DFT results

Crystal & System & Theory & Remark & Molecular adsorption energy (negative if bound) [eV] \\
\hline
Mo(110), with half a layer of O in threefold hollows (2×1) & MoO2Cl2 adsorbed on a full inhibitor layer of butanethiol (bound by BuSH → C4H9S* + ½ H2; 5.0 per nm²), less one molecule per cell,, 1.82 nm² cell & rev-vdW-DF2//r2SCAN+rVV10 & not checked against measurements; the reference layer relaxed to a lower form & -0.56 \\
amorphous Al2O3 with 7.2 OH per nm² & trimethylindium adsorbed on a full inhibitor layer of (dimethylamino)trimethylsilane (bound by SiMe3(NMe2) + H* → SiC3H9* + C2H7N; 2.7 per nm²), 1.11 nm² cell & HSE06-D3(BJ)//r2SCAN+rVV10 & not checked against measurements; one patch of a glass that a learned potential made; the slab has a lower form & -0.77 \\
bare W(110) & (tert-butylimido)tris(dimethylamido)tantalum adsorbed on a full inhibitor layer of aniline (bound by aniline → C6H6N* + ½ H2; 2.7 per nm²), less one molecule per cell,, 1.48 nm² cell & optB88-vdW//r2SCAN+rVV10 & not checked against measurements; its electronic state is in doubt & -1.31 \\
amorphous SiO2 with 4.1 OH per nm² & tris(cyclopentadienyl)lanthanum adsorbed on a full inhibitor layer of (dimethylamino)trimethylsilane (bound by SiMe3(NMe2) + H* → SiC3H9* + C2H7N; 2.8 per nm²), less one molecule per cell,, 1.45 nm² cell & HSE06-D3(BJ)//r2SCAN+rVV10 & not checked against measurements; one patch of a glass that a learned potential made; the slab has a lower form & -1.04 \\
amorphous HfO$_{2}$ surface with an OH density of 6.7 nm⁻² & H2O adsorbed on a full inhibitor layer of benzotriazole (bound by benzotriazole + OH* → C6H4N3* + H2O; 4.2 per nm²), 1.19 nm² cell & optB88-vdW//r2SCAN+rVV10 & r2SCAN+rVV10 missed its lab check on layers' densities and losses; one patch of a glass that a learned potential made & -0.99 \\
β-Si3N4(0001) with 6.0 Si-H and 6.0 NH per nm² & tetrakis(dimethylamido)hafnium adsorbed, 1.50 nm² cell & ωB97M-V//r2SCAN+rVV10 & not checked against measurements & -1.02 \\
clean (111) facet of Cu & tricarbonyl(trimethylenemethane)ruthenium adsorbed on a full inhibitor layer of p-toluidine (bound by toluidine → C7H8N* + ½ H2; 4.0 per nm²), less one molecule per cell,, 1.48 nm² cell & optB88-vdW//r2SCAN+rVV10 & not checked against measurements & -0.79 \\
clean (0001) facet of Ru & triisobutylaluminium adsorbed on a full inhibitor layer of (dimethylamino)trimethylsilane (bound by SiMe3(NMe2) → SiC5H14N* + ½ H2; 1.9 per nm²), less one molecule per cell,, 1.57 nm² cell & r2SCAN+rVV10 & not checked against measurements & -2.29 \\
Cu$_{2}$O(100) with 5.6 μ-OH/nm² (a copper native-oxide model) bearing the O-MoOCl$_{3}$* product of O-H* + MoOCl$_{4}$ → O-MoOCl$_{3}$* + HCl & H2 adsorbed, 1.43 nm² cell & r2SCAN+rVV10 & not checked against measurements; the precursor's own reaction is doubtful & -0.10 \\
clean (100) surface of TiN & bis(ethylcyclopentadienyl)ruthenium adsorbed on a full inhibitor layer of acetone (bound by acetone → C3H5O* + ½ H2; 3.4 per nm²), less one molecule per cell,, 1.78 nm² cell & rev-vdW-DF2//r2SCAN+rVV10 & not checked against measurements & -0.99 \\
distorted cubic TaN(100), bare & MoOF4 adsorbed, 1.54 nm² cell & RPBE//r2SCAN+rVV10 & not checked against measurements; a structure isn't fully relaxed; its electronic state is in doubt; the ideal slab's distortion is peculiar to this cell & -4.08 \\
disordered RuO$_{2}$ adlayer on Ru(0001) with surface OH coverage of 3.8 per nm² (model of native RuOx on Ru) & tetrakis(dimethylamido)zirconium adsorbed, 1.57 nm² cell & RPBE//r2SCAN+rVV10 & not checked against measurements; includes a change of the surface's moments; includes a rearrangement of the surface; its electronic state is in doubt; one patch of a glass that a learned potential made & -0.39 \\
clean (111) facet of Ir & MoCl5 adsorbed on a full inhibitor layer of aniline (bound by aniline → aniline*; 1.3 per nm²), less one molecule per cell,, 1.59 nm² cell & optB88-vdW//r2SCAN+rVV10 & not checked against measurements & -3.61 \\
clean (001) surface of C54-type TiSi$_{2}$ & tricarbonyl(trimethylenemethane)ruthenium adsorbed on a full inhibitor layer of bis(dimethylamino)dimethylsilane (bound by SiMe2(NMe2)2 → SiC4H12N* + C2H6N*; 1.3 per nm²), 1.57 nm² cell & r2SCAN+rVV10 & not checked against measurements; includes a rearrangement of the surface; the adsorbed molecule has taken so much charge that it has all but reacted; the slab has a lower form & -1.65 \\
clean (0001) facet of Co & MoCl5 adsorbed on a full inhibitor layer of ethanol (bound by EtOH → C2H5O* + ½ H2; 5.4 per nm²), less one molecule per cell,, 1.47 nm² cell & optB88-vdW//r2SCAN+rVV10 & not checked against measurements; the reference layer relaxed to a lower form & -3.09 \\
amorphous Ta$_{2}$O$_{5}$ at an OH density of 4.7 nm⁻², with the O-Ru(C$_{5}$H$_{5}$)(CO)$_{2}$* product of RuCpEt(CO)2 + O-H* → O-Ru(C$_{5}$H$_{5}$)(CO)$_{2}$* + C$_{2}$H$_{6}$ & H2 adsorbed, 1.27 nm² cell & optB88-vdW//r2SCAN+rVV10 & not checked against measurements; one patch of a glass that a learned potential made; the slab has a lower form & -0.10 \\
amorphous InGaZnO$_{4}$ surface with an OH density of 6.9 nm⁻² & tricarbonyl(trimethylenemethane)ruthenium adsorbed on a full inhibitor layer of aniline (bound by aniline + OH* → C6H6N* + H2O; 4.3 per nm²), 1.16 nm² cell & rev-vdW-DF2//r2SCAN+rVV10 & not checked against measurements; one patch of a glass that a learned potential made; the slab has a lower form & -0.45 \\
Si(100)-(2×1), with one H on each dimer atom, carrying the product of Si-H* + Ru(cymene)(chd) → Si-Ru(cymene)(chd·H)* & H2 adsorbed, 1.18 nm² cell & optB88-vdW//r2SCAN+rVV10 & not checked against measurements; the precursor's own reaction is doubtful & -0.11 \\